formula & symmetry & system & method & remark & result & experiment \\
\hline
β-Si3N4 & - & - & PBE+D3 & - & calculated widest gap near the Fermi level 4.220 eV; calculated gap between filled and empty levels 4.220 eV & Si3N4 (amorphous): band gap = 5.0 eV (298 K) \\
RuAl2 & P4/mmm, #123 & neutral Ru-site vacancy, ruthenium-rich, 24 atoms/cell & DFT-PBEsol & - & formation energy 1.95 eV & - \\
GeHfO4 & F-43m, #216 & - & DFT-PBE & - & calculated widest gap near the Fermi level 4.937 eV; calculated gap between filled and empty levels 4.937 eV & - \\
SnTiS4 & P-3m1, #164 & vanadium atom occupying a Ti lattice site, substitution level 1/4 & r2SCAN+D3(BJ) & - & lattice constant a 3.534 Å; lattice constant c 11.61 Å; mean distance from the doped site to its 6 nearest neighbours 2.419 Å; change in volume per atom -0.836 % & - \\
In3GaSe3S & P3m1, #156 & Si atom occupying a Ga lattice site, substitution level 1/4 & r2SCAN+D3(BJ) & - & substitution energy 1.93 eV & - \\
HfThSi2O8(100) slab & I-4m2, #119 & film 3.4 angstroms in thickness & hybrid DFT (HSE06) & - & calculated smallest direct gap 5.308 eV & - \\
WMoN2(100) slab & Imm2, #44 & film 7.2 angstroms in thickness & r2SCAN+rVV10 & - & work function 4.56 eV & - \\
Ga2AlPAs2 & P3m1, #156 & Si atom occupying a Ga lattice site (next to 4 As), with 12.5% silicon & DFT-PBEsol & - & lattice constant a 3.966 Å; lattice constant c 9.641 Å; mean distance from the doped site to its 4 nearest neighbours 2.395 Å; change in volume per atom -0.018 % & - \\
ZrSnS2Se2 & Pm, #6 & 2D slab, thickness 1 layer & DFT (LDA) & doubtful & work function 6.17 eV & - \\
rock-salt TaC & Fm-3m, #225 & vanadium atom occupying a Ta lattice site, substitution level 1/16 & DFT (LDA) & - & density of states within about 0.4 eV of the Fermi level 0.338 states/eV per atom & - \\
MoSeTe & P-6m2, #187 & N atom occupying a Se lattice site, substitution level 1/8 & DFT (r2SCAN) & doubtful: the moment doesn't fit the electron count, so bands are partly filled on this k-mesh & net spin moment of the cell 0.778 μB; largest spin moment on one atom 0.123 μB & - \\
Co3Ni2Si10(100) slab & C2/m, #12 & film 10.9 angstroms in thickness & DFT (r2SCAN) & - & calculated band gap 0.00 eV & - \\
YIn2N3(010) slab & Immm, #71 & film 9.7 angstroms in thickness & DFT-PBEsol & - & electron affinity 3.83 eV & - \\
Zn5S2Te3(11-20) slab & R3m, #160 & film 8.2 angstroms in thickness & DFT (r2SCAN) & - & electron affinity 3.39 eV & - \\
Bi2Te2Se & R-3m, #166 & 2D slab, thickness 1 layer & SevenNet-l3i5+D3(BJ) (machine-learned potential) & - & cleavage energy 0.41 J/m² & - \\
SnSi3O8 & P2, #3 & - & rigid-ion Morse (force field) & doubtful: it relaxed to a cell whose proportions differ from the given one's by over 8% & shear modulus (Hill average) 58.16 GPa; Young's modulus (Hill average) 155.3 GPa; highest zone-centre vibration of the computed cell 985.1 cm⁻¹; Poisson's ratio (Hill average) 0.335; longitudinal speed of sound in a polycrystal 6.999 km/s; transverse speed of sound in a polycrystal 3.483 km/s & - \\